DFT results

r2SCAN+rVV10 run on HgZnSe2 [Cm], (010) surface, 6.2 Å film finished: ionization potential = 5.74 eV
HLE17 run on SnP2O6F2 [P-3, #147], sheet, 1 layer finished: ionization potential = 10.85 eV
r2SCAN+D3(BJ) run on Sb6S4Te5 [Cm, #8], sheet, 2 layers (remark: doubtful) finished: ionization potential = 4.96 eV
r2SCAN+D4 run on cuprite (copper(I) oxide), (311) facet, 5.1 Å film finished: ionization potential = 5.32 eV; vs expt.: Cu2O (Pn-3m): ionisation energy = 5.4 eV
r2SCAN+D4 run on Ag2InBS4 [I-4, #82], (100) facet, 11.1 Å film finished: ionization potential = 5.12 eV
DFT-HSE06 run on GaAl2B2N5 [Imm2], (010) surface, 21.4 Å film finished: ionization potential = 4.77 eV
DFT-PBEsol run on RbSbTe2 [R3m, #160], (11-20) facet, 8.9 Å film finished: ionization potential = 4.11 eV
HSEsol run on V2Cr2GaSe8 [Imm2, #44], (110) facet, 10.1 Å film (remark: doubtful: this k-mesh is coarse for a metal) finished: ionization potential = 6.07 eV